Calculated properties

formula  space group  case  observed  functional  remark  result
CeZnGe (cerium zinc germanide)  No. 194  -  -  SevenNet-l3i5 (machine-learned potential)  -  elastic constant C44 33.49 GPa; Poisson's ratio (Hill average) 0.289; longitudinal speed of sound in a polycrystal 3.957 km/s; transverse speed of sound in a polycrystal 2.156 km/s; elastic Debye temperature 254.9 K
HoInSe$_{2}$ (holmium indium selenide)  No. 166  -  -  PET-OMat-S (machine-learned potential)  -  elastic constant C44 22.68 GPa; Poisson's ratio (Hill average) 0.253; longitudinal speed of sound in a polycrystal 3.270 km/s; transverse speed of sound in a polycrystal 1.880 km/s; elastic Debye temperature 203.1 K
Cd$_{5}$S$_{4}$Te$_{2}$Zn  No. 156  -  -  GAM  -  elastic constant C44 13.09 GPa; Poisson's ratio (Hill average) 0.347; longitudinal speed of sound in a polycrystal 3.502 km/s; transverse speed of sound in a polycrystal 1.694 km/s; elastic Debye temperature 183.4 K
CdS$_{3}$SeZn$_{3}$  No. 156  -  -  Stillinger-Weber (force field)  -  elastic constant C44 27.71 GPa; Poisson's ratio (Hill average) 0.326; longitudinal speed of sound in a polycrystal 5.175 km/s; transverse speed of sound in a polycrystal 2.629 km/s; elastic Debye temperature 314.9 K
L12 Ir$_{3}$U  -  -  Debye temperature 293 K (AuCu3 type, polycrystal, calorimetric, low-temperature specific heat)  DFT (LDA)  -  elastic constant C44 149.0 GPa; Poisson's ratio (Hill average) 0.306; longitudinal speed of sound in a polycrystal 4.830 km/s; transverse speed of sound in a polycrystal 2.554 km/s; elastic Debye temperature 338.9 K
YCuTe$_{2}$ (yttrium copper telluride)  No. 164  -  -  DFT-PBEsol  -  elastic constant C44 30.83 GPa; Poisson's ratio (Hill average) 0.316; longitudinal speed of sound in a polycrystal 3.792 km/s; transverse speed of sound in a polycrystal 1.968 km/s; elastic Debye temperature 225.4 K
CaO$_{6}$SeZr  No. 149  on the lattice of CaZrTeO6  -  PET-OMat-S (machine-learned potential)  -  elastic constant C44 24.02 GPa; Poisson's ratio (Hill average) 0.275; longitudinal speed of sound in a polycrystal 5.480 km/s; transverse speed of sound in a polycrystal 3.051 km/s; elastic Debye temperature 418.0 K
Fe-Ni-In compound FeNi$_{4}$In$_{5}$  No. 123  -  -  MACE-MPA-0 (machine-learned potential)  -  elastic constant C44 58.41 GPa; Poisson's ratio (Hill average) 0.362; longitudinal speed of sound in a polycrystal 4.122 km/s; transverse speed of sound in a polycrystal 1.918 km/s; elastic Debye temperature 256.4 K
CNb$_{2}$Sb MAX phase  -  -  -  PET-OMat-S (machine-learned potential)  -  elastic constant C44 100.5 GPa; Poisson's ratio (Hill average) 0.288; longitudinal speed of sound in a polycrystal 5.823 km/s; transverse speed of sound in a polycrystal 3.175 km/s; elastic Debye temperature 417.6 K
Zr-Au-Al compound ZrAu$_{6}$Al  No. 123  -  -  EAM (force field)  doubtful: it relaxed to a cell whose proportions differ from the given one's by over 8%  elastic constant C44 32.67 GPa; Poisson's ratio (Hill average) 0.430; longitudinal speed of sound in a polycrystal 3.176 km/s; transverse speed of sound in a polycrystal 1.116 km/s; elastic Debye temperature 143.7 K
Ta-W compound Ta$_{4}$W$_{5}$  No. 164  -  -  PET-OMAD-S (machine-learned potential)  -  elastic constant C44 78.55 GPa; Poisson's ratio (Hill average) 0.353; longitudinal speed of sound in a polycrystal 4.299 km/s; transverse speed of sound in a polycrystal 2.047 km/s; elastic Debye temperature 269.4 K
Cd$_{2}$Be$_{3}$O$_{5}$ (cadmium beryllium oxide)  No. 119  -  -  MACE-MPA-0 (machine-learned potential)  -  elastic constant C44 57.58 GPa; Poisson's ratio (Hill average) 0.322; longitudinal speed of sound in a polycrystal 6.503 km/s; transverse speed of sound in a polycrystal 3.335 km/s; elastic Debye temperature 512.6 K
CoNiAl6  R3m  -  -  SevenNet-0 (machine-learned potential)  -  elastic constant C44 27.64 GPa; Poisson's ratio (Hill average) 0.348; longitudinal speed of sound in a polycrystal 5.900 km/s; transverse speed of sound in a polycrystal 2.849 km/s; elastic Debye temperature 388.0 K
CoRuNiSi$_{6}$ (cobalt ruthenium nickel silicide)  No. 156  -  -  MACE-MPA-0 (machine-learned potential)  -  elastic constant C44 41.59 GPa; Poisson's ratio (Hill average) 0.406; longitudinal speed of sound in a polycrystal 6.412 km/s; transverse speed of sound in a polycrystal 2.550 km/s; elastic Debye temperature 358.4 K
CsGeIO$_{6}$  No. 149  -  -  MACE-MPA-0 (machine-learned potential)  -  elastic constant C44 4.86 GPa; Poisson's ratio (Hill average) 0.301; longitudinal speed of sound in a polycrystal 3.681 km/s; transverse speed of sound in a polycrystal 1.964 km/s; elastic Debye temperature 249.6 K
Ta-V-Ni-In compound TaVNi$_{12}$In$_{2}$  No. 139  -  -  PET-OMat-S (machine-learned potential)  -  elastic constant C44 99.58 GPa; Poisson's ratio (Hill average) 0.305; longitudinal speed of sound in a polycrystal 5.412 km/s; transverse speed of sound in a polycrystal 2.868 km/s; elastic Debye temperature 413.1 K
Ti-Nb-Co compound Ti$_{4}$NbCo$_{5}$  No. 123  -  -  SevenNet-0 (machine-learned potential)  -  elastic constant C44 22.05 GPa; Poisson's ratio (Hill average) 0.447
AsBr₂ClSr₃  #123  -  -  PET-OMat-S (machine-learned potential)  -  elastic constant C44 13.80 GPa; Poisson's ratio (Hill average) 0.237; longitudinal speed of sound in a polycrystal 3.939 km/s; transverse speed of sound in a polycrystal 2.314 km/s; elastic Debye temperature 234.1 K
NaLaZr$_{2}$O$_{6}$ (sodium lanthanum zirconium oxide)  No. 123  -  -  MACE-MPA-0 (machine-learned potential)  -  elastic constant C44 46.95 GPa; Poisson's ratio (Hill average) 0.317; longitudinal speed of sound in a polycrystal 7.130 km/s; transverse speed of sound in a polycrystal 3.690 km/s; elastic Debye temperature 505.9 K
Ir-Hg-Ga compound Ir$_{2}$HgGa  No. 225  -  -  vdW-DF-cx  -  elastic constant C44 42.49 GPa; Poisson's ratio (Hill average) 0.419; longitudinal speed of sound in a polycrystal 3.960 km/s; transverse speed of sound in a polycrystal 1.477 km/s; elastic Debye temperature 199.5 K
Pb$_{4}$SSe$_{2}$Te  No. 123  -  -  DFT-PBEsol  -  elastic constant C44 15.43 GPa; Poisson's ratio (Hill average) 0.270; longitudinal speed of sound in a polycrystal 3.301 km/s; transverse speed of sound in a polycrystal 1.853 km/s; elastic Debye temperature 199.7 K
Ba$_{4}$Sn$_{3}$O$_{10}$ (barium tin oxide)  No. 139  -  -  SevenNet-0 (machine-learned potential)  -  elastic constant C44 52.74 GPa; Poisson's ratio (Hill average) 0.269; longitudinal speed of sound in a polycrystal 5.425 km/s; transverse speed of sound in a polycrystal 3.049 km/s; elastic Debye temperature 403.5 K
Li$_{2}$BaCrO$_{4}$ (lithium barium chromium oxide)  No. 121  -  -  DFT-HSE06  -  elastic constant C44 25.14 GPa; largest spin moment on one atom 1.651 μB; Poisson's ratio (Hill average) 0.331; longitudinal speed of sound in a polycrystal 5.383 km/s; transverse speed of sound in a polycrystal 2.708 km/s; elastic Debye temperature 385.0 K
Mg-Pd-Ga compound MgPd$_{2}$Ga  No. 225  -  -  DFT-r2SCAN  -  elastic constant C44 69.31 GPa; Poisson's ratio (Hill average) 0.389